{"compound": "Xe", "space_group": "Im-3m", "method": "HSE06+D3", "remark": "doubtful", "hole effective mass (harmonic mean over directions) [mₑ]": 2.070}
{"compound": "RbNa2Ag3P2", "space_group": "R-3m", "method": "PBEsol+D3(BJ)", "hole effective mass (harmonic mean over directions) [mₑ]": 0.155}
{"compound": "PbFCl-type lanthanum fluorosulfide", "system": "(001) in-plane biaxial strain of +0.5%", "method": "LDA", "hole effective mass (harmonic mean over directions) [mₑ]": 1.107, "elastic strain energy [meV per atom]": 0.482, "avg. in-plane stress (+ = tension) [GPa]": 0.819}
{"compound": "SbAs3S4Te2", "space_group": "Cm", "method": "PBEsol", "hole effective mass (harmonic mean over directions) [mₑ]": 0.521}